RPBE ΔSCF on r2SCAN+rVV10 geometries predicts that a surface Mo atom (bonded to 10 Mo, and to Br of the adsorbate; level with the adsorbate-free surface's top heavy atom; one of 2 alike) beside intact adsorbed HBr on bare Mo(110) surface (coverage 0.89 per nm²) (remark: at best metastable, as a reacted form is lower) has a Mo 3d5/2 binding energy (referenced to the Fermi level, calibrated to one measured line) of 227.71 eV and a molybdenum 3d5/2 core-electron binding energy shift (ΔCEBE) from the same level in the substrate of -0.18 eV.